crystal  symmetry  case  method  remark  result
PtPd3Te8  C2/m  -  LAK  -  electronic DOS in a window of about ±0.4 eV centered on the Fermi energy 0.437 states/eV per atom
Ba3Tb2O5Cl2  I4/mmm  Lu substituting for Tb, 1 in 4  PBEsol  doubtful: the run may have ended in a false, metastable or unconverged electronic or spin state  computed largest energy gap near the Fermi level 2.396 eV; computed electronic gap between occupied and empty levels 0.000 eV
Cd3Hg2ZnS6  P3m1  -  DD-r2SCANH  -  computed largest energy gap near the Fermi level 1.563 eV; computed electronic gap between occupied and empty levels 1.563 eV
CaYSeS  R3m  -  r2SCAN+D3(BJ)-ATM+SOC  -  electronic DOS in a window of about ±0.4 eV centered on the Fermi energy 0.346 states/eV per atom
KGaSe2  C2/c  (001) surface, 16.1 Å film  r²SCAN  -  computed electronic band gap 3.0 eV
NbSn2PtTe4Se4  P2/m  -  rev-vdW-DF2  doubtful: the cell and its end members may not have kept one structure  mixing energy relative to NbSn2PtTe8 and NbSn2PtSe8 in the P2/m structure 2.462 meV/atom
AlAuS2  C2/c  (001) slab, d_slab = 14.6 Å  HSE12s  -  computed direct band gap 2.632 eV
AuGeIn2Sr  I4mm  Y atom occupying a Sr lattice site, 1 out of 5  PET-OMat-S (machine-learned potential)  -  energy of substitution 0.7 eV